Computed values

Q: What does r²SCAN+rVV10 give for intermetallic Fe2Mo [P6_3/mmc] (remark: doubtful: the average over energy may be far from the value at the Fermi level itself, and can even change the other way)?
A: The spin polarization around the Fermi energy is -6.63 %.

Task: estimate the r²SCAN+rVV10 result for intermetallic CdBeTiPb2 [P4/nmm].
Answer: spin polarization around the Fermi energy -10.89 % and maximum site-projected spin moment 0.967 μB

Q: What does PBEsol give for intermetallic Fe6PdNi [P4/mmm] (-1.5% isotropic strain within the (001) plane)?
A: The spin polarization around the Fermi energy is -62.36 %, the maximum site-projected spin moment is 2.716 μB, the ΔE vs. the undeformed cell is 0.871 meV per atom and the mean in-plane stress σ∥ (positive = tensile) is -0.609 GPa.

Q: What does PBE+U give for inverse spinel iron(II,III) oxide (remark: doubtful: the average over energy may be far from the value at the Fermi level itself, and can even change the other way)?
A: The spin polarization around the Fermi energy is -48.10 %.

Q: What does PBEsol give for dimanganese antimonide [P4/nmm] ((110)-layered antiferromagnetic order) (remark: doubtful)?
A: The spin polarization around the Fermi energy is 21.40 %.

Task: estimate the PBE result for tantalum vanadium molybdenum selenide (TaV2MoSe6) [R3] (ε_biax = +2.25% in the (0001) plane, all other strains zero) (remark: doubtful: the average over energy may be far from the value at the Fermi level itself, and can even change the other way).
Answer: spin polarization around the Fermi energy 17.65 %

Task: estimate the LDA result for vanadium manganese oxide (VMn3O8) [R-3m] (uniaxially strained by +2.25% along [11-20], zero transverse strain) (remark: doubtful: the average over energy may be far from the value at the Fermi level itself, and can even change the other way).
Answer: spin polarization around the Fermi energy 13.19 %

Task: estimate the SCAN result for lanthanum manganese aluminum oxide (La2MnAlO6) [P4/mmm] (remark: doubtful).
Answer: spin polarization around the Fermi energy 71.26 %

Q: What does PBEsol give for intermetallic MnPtNi6 [Fm-3m] (+0.75% axial strain in the [001] direction) (remark: doubtful)?
A: The spin polarization around the Fermi energy is -46.78 %.

Task: estimate the r2SCAN result for a sheet of VSnSe4 (-1% uniaxial strain in its plane, at right angles to a shortest lattice vector) (remark: doubtful).
Answer: spin polarization around the Fermi energy 64.59 % and maximum site-projected spin moment 1.289 μB

Experiment gives MnPtSb (F-43m) an ordered moment of 4.02 μB (half-Heusler, for Mn, spin moment only, XMCD sum rules).
Task: estimate the LDA result for MnPtSb [F-43m].
Answer: spin polarization around the Fermi energy 77.98 % and maximum site-projected spin moment 3.642 μB

Q: What does PBE give for hafnium titanium vanadium oxide (HfTi2VO8) [Pmmm] (+1% axial strain in the [001] direction)?
A: The spin polarization around the Fermi energy is 91.39 %, the maximum site-projected spin moment is 1.000 μB, the ΔE vs. the undeformed cell is 1.224 meV per atom and the uniaxial normal stress (compression negative) is 3.490 GPa.